DFT results

## TaWMo2S8 (No. 25), uniaxially strained by +1.6% along [001], zero transverse strain
PBE+D3(BJ) results
density of electronic states g(E) within roughly 0.4 eV on either side of the Fermi level: 0.225 states/eV per atom
energy relative to the unstrained structure: 2.944 meV atom⁻¹
axial stress under uniaxial loading (tensile positive): 3.486 GPa

## RhCu3Al8 (No. 5)
DFT-PBE results
density of electronic states g(E) within roughly 0.4 eV on either side of the Fermi level: 0.358 states/eV per atom

## TaWMo2N4 (No. 156), under uniaxial strain of -1% in the [0001] direction
vdW-DF-C09 results
density of electronic states g(E) within roughly 0.4 eV on either side of the Fermi level: 0.403 states/eV per atom

## Nb2WTiO8 (No. 6), under biaxial strain of +1.6% in the (001) plane
SCAN results
density of electronic states g(E) within roughly 0.4 eV on either side of the Fermi level: 0.485 states/eV per atom